{"formula": "Ruddlesden-Popper Ba2ZrO4", "xc": "r2SCAN+rVV10", "lowest optical phonon frequency [1/cm]": 86, "top of the phonon spectrum at Γ with the LO–TO correction applied [1/cm]": 658, "total bandwidth of hyperbolic dispersion [1/cm]": 322}
{"formula": "orthorhombic lithium calcium orthosilicate", "sg": "Pmn21", "xc": "DFT-r2SCAN", "remark": "without LO-TO splitting", "highest phonon wavenumber at q = 0 (without LO–TO splitting) [1/cm]": 954}
{"formula": "La2YAl", "sg": "P4/mmm", "xc": "DFT-r2SCAN", "magnetic moment per atom [μB/atom]": 0.00}
{"formula": "La4As3", "sg": "I-43d", "xc": "a learned potential, quasi-harmonic to first order, on a structure that the potential relaxed and DFT didn't", "coefficient of linear thermal expansion parallel to c at 300 K (machine learning force field) [10⁻⁶/K]": 11.5}
{"formula": "monoclinic Sn3BrF5", "sg": "P21/c", "xc": "DFT-r2SCAN", "magnetic moment per atom [μB/atom]": 0.00}
{"formula": "monoclinic CsHfIO6", "sg": "P2/c", "xc": "derived from perturbation theory for the dielectric response (r2SCAN)", "largest principal refractive index": 1.95, "largest principal value of Z*(Hf) [e]": 7.34}
{"formula": "hexagonal Ru2Ir7C", "sg": "P-6m2", "xc": "DFT-r2SCAN", "magnetic moment per atom [μB/atom]": 0.00}
{"formula": "cubic K2CaMgH6", "sg": "Fm-3m", "xc": "DFT-r2SCAN", "average volume per atom [A^3/atom]": 14.9}
{"formula": "orthorhombic Sn(OH)2", "sg": "Fdd2", "xc": "r2SCAN+rVV10", "calculated energy band gap [eV]": 3.52}
{"formula": "trigonal NiPdSb2", "sg": "P-3m1", "case": "wavelength: 300, thickness: 10", "xc": "PBEsol, from the optical spectrum", "intraband plasma energy ħω_p [eV]": 5.91}
{"formula": "MnWN2", "sg": "R3m", "xc": "DFT-r2SCAN", "magnetic moment per atom [μB/atom]": 0.00}
{"formula": "cubic KWO3", "sg": "Pm-3m", "xc": "phonons alone in PBEsol, at 300 K", "electronic mean free path ℓ at T = 300 K [nm]": 25.5}